Calculated properties

formula; space group; case; method; remark; result
GaN (gallium mononitride); -; Mn_Ga–Ca_Ga, charge +1, spin 1, about Cs symmetry, nucleus: Ga with 4 N at 1.92 to 2.02 Å, 3.17 Å from the atom with the most spin, mean of 2 alike; r²SCAN on HSE06 geometries; -; "e²qQ/h for ⁶⁹Ga 22.2 MHz; Voronoi atomic spin population ρ 0.009 electrons"
theta-aluminum(III) oxide; -; H_i–Ga_Al, charge 0, spin 1/2, on the Al site with 4 O at a mean 1.77 Å, about C1 symmetry, nucleus: Ga with 4 O at 1.83 to 1.89 Å and 1 H at 1.97 Å, part of the defect, 1.97 Å from the atom with the most spin; HSE06; this charge is never the stable one; "e²qQ/h for ⁶⁹Ga 14.6 MHz; quadrupolar asymmetry parameter ηQ 0.27; Voronoi atomic spin population ρ 0.028 electrons; site-projected net spin of s character (PAW sphere) 0.002 electrons; site-projected net spin of p character (PAW sphere) 0.015 electrons; d-orbital spin population in the atom's PAW sphere 0.024 electrons"
monoclinic gallium sesquioxide; -; Ca_Ga–Al_Ga, charge 0, spin 1/2, on the Ga site with 6 O at a mean 2.00 Å and the Ga site with 6 O at a mean 2.00 Å, about C1 symmetry, nucleus: Ga with 4 O at 1.83 to 1.87 Å, 4.19 Å from the atom with the most spin; HSE06; -; "e²qQ/h for ⁶⁹Ga 14.9 MHz; quadrupolar asymmetry parameter ηQ 0.88; Voronoi atomic spin population ρ 0.001 electrons; site-projected net spin of p character (PAW sphere) 0.001 electrons; d-orbital spin population in the atom's PAW sphere 0.001 electrons"
InGaZnO4 (indium gallium zinc oxide); P2/m, no. 10; Li_Zn–Al_Zn, Ga and Zn ordered in rows, charge +1, spin 1/2, about C1 symmetry, nucleus: Ga with 5 O at 1.87 to 2.12 Å, 1.92 Å from the atom with the most spin; DD-PBE0 on HSE06 geometries; the sign means little, as η is near 1; e²qQ/h for ⁶⁹Ga 13.0 MHz